Q: What does PBEsol ΔSCF on r2SCAN+rVV10 geometries give for a surface Ru atom (bonded to 6 Al and 4 Ru, and to N of the adsorbate; 0.2 Å above the adsorbate-free surface's top heavy atom) beside intact adsorbed NF3 on clean (110)-oriented RuAl surface (coverage 1.00 per nm²) (remark: its lab check passed, but had no case like this; at best metastable, as a reacted form is lower)?
A: The XPS chemical shift of Ru 3d5/2 from the substrate component is 0.34 eV.